DFT results

We ran RPBE//rev-vdW-DF2 on NH3 on Ir(111) in the presence of preadsorbed Cp (1.2 × 10¹⁴ cm⁻²) (1.61 nm² cell) (remark: the same calculation in rev-vdW-DF2 missed its lab check on clean surfaces; the clean surface's cell may differ in width) and found that its change in adsorbate binding energy from the clean surface (positive = weakened, negative = strengthened) is 0.28 eV.
We ran optB88-vdW//rev-vdW-DF2 on C2H5* on hfac-precovered Ru(0001) (1.3 hfac/nm²) (1.59 nm² cell, hfac: hexafluoroacetylacetonate) (remark: the same calculation in rev-vdW-DF2 missed its lab check on clean surfaces; the clean surface's cell may differ in width) and found that its change in adsorbate binding energy from the clean surface (positive = weakened, negative = strengthened) is -0.18 eV.
We ran rev-vdW-DF2 on CO2 on CO/Rh(211) at a precoverage of 5.6 CO/nm² (1.07 nm² cell) (remark: this method missed its lab check on clean surfaces; it binds differently on the clean surface) and found that its change in adsorbate binding energy from the clean surface (positive = weakened, negative = strengthened) is 0.37 eV.
When Si3H8 adsorbed on the Si-terminated (011) surface of MnP-type RhSi (axes b < a < c) with 8.8 Cl per nm² adsorbed beforehand (1.58 nm² cell) is calculated with optB88-vdW//rev-vdW-DF2 (remark: the same calculation in rev-vdW-DF2 missed its lab check on clean surfaces; an adsorbed state may be short-lived; it may split as it lands), the change in adsorbate binding energy from the clean surface (positive = weakened, negative = strengthened) is 0.32 eV.
We ran rev-vdW-DF2 on CH3OH on C6H6/Mo(110) at a precoverage of 1.7 C6H6/nm² (1.75 nm² cell) (remark: this method missed its lab check on clean surfaces; the clean surface's cell may differ in width) and found that its change in adsorbate binding energy from the clean surface (positive = weakened, negative = strengthened) is 0.09 eV.
When AlH(CH3)_ad on the RhAl(110) facet terminated by both Al and Rh and already bearing CH2CHCH2 at a surface density of 3.0 nm⁻² (1.01 nm² cell) is calculated with RPBE//rev-vdW-DF2 (remark: the same calculation in rev-vdW-DF2 missed its lab check on clean surfaces; a bond is so stretched that an adsorbate may be little more than its pieces), the change in adsorbate binding energy from the clean surface (positive = weakened, negative = strengthened) is 0.41 eV.
We ran r²SCAN+rVV10//rev-vdW-DF2 on SiH3SiH2SiH2 adsorbed on Co/Si-terminated CoSi(100) precovered with 1.9 ethylcyclopentadienyl groups per square nanometre (1.56 nm² cell) (remark: the same calculation in rev-vdW-DF2 missed its lab check on clean surfaces; an adsorbate has partly split; an adsorbed state may be short-lived; the clean surface was searched harder than the layer; the slab's lower magnetic state isn't used; the clean surface's cell may differ in width) and found that its change in adsorbate binding energy from the clean surface (positive = weakened, negative = strengthened) is 0.38 eV.
We ran optB88-vdW//rev-vdW-DF2 on Si2H6 on Si-terminated Mo3Si(110) with 8.9 preadsorbed Si atoms per nm² (1.35 nm² cell) (remark: the same calculation in rev-vdW-DF2 missed its lab check on clean surfaces; an adsorbate has partly split; it binds differently on the clean surface) and found that its change in adsorbate binding energy from the clean surface (positive = weakened, negative = strengthened) is 0.97 eV.